DFT results

| compound | symmetry | system | method | remark | result |
|---|---|---|---|---|---|
| La3Y3TaNbO14 | P1 | - | SevenNet-0 (machine-learned potential) | - | volume 14.4 Å³ per atom |
| BiPTa2O4Te4 | Cm | - | PW91 | doubtful: the gap is so narrow that the bands may be inverted | electron effective mass 0.27 electron masses |
| Fe7CoNi6 | P4/mmm | -1.2% uniaxial strain along [001] | MACE-MPA-0 (machine-learned potential) | - | energy relative to the unstrained cell 0.903 meV/atom; uniaxial stress, positive in tension -2.049 GPa |
| Fe5Co4Pd | P4/mmm | +0.5% biaxial strain in the (001) plane | EAM (force field) | doubtful: it relaxed to a cell whose proportions differ from the given one's by over 8% | volume 11.7 Å³ per atom |
| half-Heusler TaFeSb | F-43m | - | MACE-MPA-0+D3(BJ) (machine-learned potential) | - | volume 16.8 Å³ per atom |
| Cu6ZnBi | Pmm2 | -1% biaxial strain in the (010) plane | r2SCAN meta-GGA | - | volume 13.9 Å³ per atom |
| WS2 | - | freestanding sheet, +3.2% uniaxial strain in its plane, at right angles to a shortest lattice vector | GFN1-xTB (tight binding) | - | energy relative to the unstrained cell 9.867 meV/atom; uniaxial stress, positive in tension 3.217 N/m |
| Pt2GeSi | P4/mmm | at 2 GPa | DFT (PBE) | - | lattice constant a 2.999 Å; density 13.06 g/cm³; mean distance to the nearest neighbour 2.655 Å; shortest distance from Pt to its first shell of neighbours 2.561 Å; change in volume -1.547 % |